Calculated properties

| Crystal | Space group | Method | Result |
|---|---|---|---|
| PbPaVO5 | C2/c | r2SCAN meta-GGA | hole mass 13° off [10−1] 1.9 m₀; hole mass 6° off [101] 4.2 m₀; b-axis hole effective mass 28 m₀ |
| Cs₂PaS₃ | Cmcm, no. 63 | r2SCAN+rVV10 | m_h* (∥ c) 8.5 m₀ |
| Bi4Se3S3 | Pmc21 | r2SCAN+rVV10 | b-axis hole effective mass 0.77 m₀; effective mass of holes in the a direction 0.95 m₀; m_h* (∥ c) 2.0 m₀ |
| C8H18N2O4 | C2/m | r2SCAN+rVV10 | m_h* (∥ c) 2.0 m₀; hole effective mass perpendicular to the bc plane 39 m₀ |
| Na₄PbO₄ | P-1, no. 2 | r2SCAN meta-GGA | hole mass 12° off [111] 9.5 m₀; hole mass 14° off [1−10] 14 m₀; hole mass 15° off [11−1] 16 m₀ |
| Cd₄OS₃ | Pmn2₁, no. 31 | r2SCAN meta-GGA | effective mass of holes in the a direction 0.67 m₀; b-axis hole effective mass 1.9 m₀; m_h* (∥ c) 2.3 m₀ |
| Rb₃BiPa₂O₉ | P-3m1, no. 164 | r2SCAN meta-GGA | m* of holes parallel to the (001) plane 1.5 m₀; m_h* (∥ c) 1.1 m₀ |
| Hf(HPO₃)₂ | P-3m1, no. 164 | r2SCAN+rVV10 | m* of holes parallel to the (001) plane 1.4 m₀; m_h* (∥ c) 9.9 m₀ |
| C₂H₄N₂O₄ | P-1, no. 2 | r2SCAN+rVV10 | hole mass 2° off [1−10] 7.4 m₀ |
| Cs₂MgTiS₄ | Fddd, no. 70 | r2SCAN+rVV10 | effective mass of holes in the a direction 1.4 m₀; b-axis hole effective mass 1.9 m₀; m_h* (∥ c) 28 m₀ |
| Y₃Mg₂Sb₃O₁₄ | R-3m, no. 166 | r2SCAN meta-GGA | m* of holes parallel to the (001) plane 4.3 m₀; m_h* (∥ c) 1.0 m₀ |
| C₁₂H₁₀Cl₂N₂O₆ | P-1, no. 2 | r2SCAN+rVV10 | hole mass 5° off [110] 1.7 m₀; hole mass 12° off [1−1−1] 9.9 m₀; hole effective mass at 24° from the c axis 21 m₀ |
| CuPdSbS3 | P212121 | r2SCAN meta-GGA | effective mass of holes in the a direction 0.69 m₀; m_h* (∥ c) 1.1 m₀; b-axis hole effective mass 2.2 m₀ |
| C₁₂H₃₆AlCl₃O₆S₆ | R-3, no. 148 | r2SCAN+rVV10 | m* of holes parallel to the (001) plane 24 m₀; m_h* (∥ c) 15 m₀ |
| red bronze KMo₃O₉ | C2/m, no. 12 | r2SCAN+U | b-axis hole effective mass 0.34 m₀; m_h* (∥ c) 4.8 m₀ |
| La₅O₄(SeO₃)₂Cl₃ | C2/m, no. 12 | r2SCAN meta-GGA | b-axis hole effective mass 1.1 m₀; effective mass of holes in the a direction 12 m₀ |
| C₉H₁₂N₂O₅ | P2₁, no. 4 | r2SCAN+rVV10 | valence-band hole effective mass at an angle of 3° to a 12 m₀; b-axis hole effective mass 13 m₀ |
| In₆IrO₁₂ | R-3, no. 148 | r2SCAN meta-GGA | m* of holes parallel to the (001) plane 4.6 m₀; m_h* (∥ c) 8.5 m₀ |
| C₉H₆Cu₃O₉ | P2₁/m, no. 11 | r2SCAN+rVV10 | b-axis hole effective mass 2.5 m₀; valence-band hole effective mass at an angle of 8° to the reciprocal axis a* 9.5 m₀; hole effective mass at 8° from the c axis 23 m₀ |
| C₁₄H₁₄CuN₄O₈ | P-1, no. 2 | r2SCAN+rVV10 | effective mass of holes at 11° to the b-axis 5.0 m₀; hole effective mass at 10° from the c axis 15 m₀ |
| AgSeO₄ | P-1, no. 2 | r2SCAN meta-GGA | hole mass 25° off [11−1] 2.2 m₀; hole mass 2° off [011] 6.5 m₀; valence-band hole effective mass at an angle of 12° to the reciprocal axis a* 12 m₀ |
| CaAu₂F₈ | P4/mcc, no. 124 | r2SCAN meta-GGA | m* of holes parallel to the (001) plane 4.0 m₀; m_h* (∥ c) 3.4 m₀ |
| GaTaBr₆ | C2/m, no. 12 | r2SCAN+rVV10 | hole mass 2° off [101] 0.13 m₀; hole mass 3° off [10−1] 0.51 m₀; b-axis hole effective mass 21 m₀ |
| Na₆MnO₄ | P6₃mc, no. 186 | r2SCAN+U | m* of holes parallel to the (001) plane 20 m₀; m_h* (∥ c) 28 m₀ |
| LiSbTeO₆ | P-31c, no. 163 | r2SCAN meta-GGA | m* of holes parallel to the (001) plane 9.1 m₀; m_h* (∥ c) 1.9 m₀ |
| Sr2In3PaSe6 | C2/m | r2SCAN+rVV10 | effective mass of holes at 9° to the ab-plane normal 0.37 m₀; valence-band hole effective mass at an angle of 9° to a 0.93 m₀; b-axis hole effective mass 1.0 m₀ |
| K₃PaSn₂S₆ | C2/m, no. 12 | r2SCAN+rVV10 | effective mass of holes in the a direction 0.59 m₀; b-axis hole effective mass 0.62 m₀ |
| Mg(VO)2(PO4)2 | P21/c | r2SCAN+U | effective mass of holes in the a direction 16 m₀ |
| Pr₂Br₅ | P2₁/m, no. 11 | r2SCAN+rVV10 | b-axis hole effective mass 4.3 m₀; [10−1] hole mass 21 m₀ |
| CsRbTl₂Cl₄ | P2/m, no. 10 | r2SCAN+rVV10 | b-axis hole effective mass 1.9 m₀; hole mass 4° off [101] 1.9 m₀; hole mass 3° off [10−1] 2.4 m₀ |
| RbAg₃GeS₄ | P2₁/m, no. 11 | r2SCAN+rVV10 | b-axis hole effective mass 0.41 m₀; hole mass 12° off [101] 7.5 m₀; hole mass 14° off [10−1] 15 m₀ |
| LiMnInCl₄ | P2₁/m, no. 11 | r2SCAN+U+rVV10 | m_h* (∥ c) 1.5 m₀; b-axis hole effective mass 2.4 m₀; hole effective mass perpendicular to the bc plane 20 m₀ |